First-principles data

DFT (LDA) gives a 2D sheet of CaMnCl₆ (C2, monoclinic) (1L nanosheet) an electron affinity of 6.3 eV.
r²SCANh gives the neutral point defect V_O (next to 3 Mg and 1 Ti) in inverse spinel Mg₂TiO₄ (Imma, orthorhombic) (calculated in a cell of 28 atoms) (remark: doubtful: the moment doesn't fit the electron count, so bands are partly filled on this k-mesh) a theoretical widest gap near the Fermi level of 2.319 eV, a theoretical gap between filled and empty levels of 0.000 eV, a net spin moment of the cell of 1.499 μB and a largest spin moment on one atom of 0.244 μB.